Computed values

amorphous InGaZnO4 (cooled at 270 K/ps), O atom (bonded to 1 In, 1 Ga and 1 Zn at 1.80 to 2.11 Å), defect-free, quenched sample 7
functional: DFT (r2SCAN)
remark: such values missed their lab check; a learned potential made the glass
nuclear quadrupole coupling constant C_Q of ¹⁷O: 3.75 MHz
EFG asymmetry parameter η: 0.89